Calculated properties

Calculations on monoclinic N2O4 [P21/c] with rev-vdW-DF2 yield a magnetic moment of 0.0 μB per atom.
Calculations on In2SiTe5 [P-1] with r2SCAN+rVV10 yield a magnetic moment of 0.0 μB per atom.
With HSE06, we obtain for Ba2VWO6 [Fm-3m] a magnetic moment of 0.0 μB per atom.
With r2SCAN, we obtain for BaWF8 [P212121] a magnetic moment of 0.0 μB per atom.
With r2SCAN+rVV10, we obtain for HfSn3O5 [Pca21] a magnetic moment of 0.0 μB per atom.
With r2SCAN, we obtain for TiTc3O12 [Im-3m] a magnetic moment of 0.0 μB per atom.
With r2SCAN, we obtain for ScVCoB6 [P2/m] a magnetic moment of 0.0 μB per atom.
Calculations on ZrWS5 [P1] with r2SCAN+rVV10 yield a magnetic moment of 0.0 μB per atom.
Calculations on Zr3O [P63/mcm] with r2SCAN yield a magnetic moment of 0.0 μB per atom.
Calculations on La2AgTiO6 [P21/c] with HSE06 yield a magnetic moment of 0.0 μB per atom.
Calculations on In2V2Te5 [P63/mmc] with r2SCAN+rVV10 yield a magnetic moment of 0.0 μB per atom.
Calculations on Sc3Se5 [P-1] with r2SCAN+rVV10 yield a magnetic moment of 0.0 μB per atom.